Calculated properties

Calculations on C adatom on Ir(111) precovered with 3.9 CO per nm² (1.03 nm² cell) with rev-vdW-DF2 yield a shortest bond from adsorbate C to surface Ir of 1.94 Å.